Crystal  System  Functional  Remark  Result
SiH3SiH2SiH2 adsorbed on Co/Si-terminated CoSi(100) precovered with 13.7 Si per nm²  1.17 nm² cell  r2SCAN+rVV10//rev-vdW-DF2  the same calculation in rev-vdW-DF2 missed its lab check on clean surfaces; the slab's lower magnetic state isn't used  formation energy with SiH₄(g) and H₂(g) as reference states -0.94 eV
CH₂CCH(CH₂)O_ads on rhodium (100)  -  r2SCAN+rVV10//rev-vdW-DF2  the same calculation in rev-vdW-DF2 missed its lab check  formation energy E_f with respect to gaseous CH₄, H₂O and H₂ 3.95 eV
interstitial H near the interface of ZrO2/SiO2 on Si(001)  2.4 Å into the amorphous ZrO2 from interface 2, the first interface of SiO2 with ZrO2, bonded to 1 O at charge +1, bonded to 2 Zr at charge -1, Fermi level at the VBM of Si, against H2 molecules  DFT (r2SCAN)  one site in one model; not checked against measurements  defect formation energy E_f for q = -1 0.44 eV
HfH(NH2)CpCl2 adsorbed on Hf/N-terminated HfN(100)  -  rev-vdW-DF2  this method missed its lab check  ΔE_form, energy zero set by solid Hf and CH₄, HCl, NH₃ and H₂ gases -3.04 eV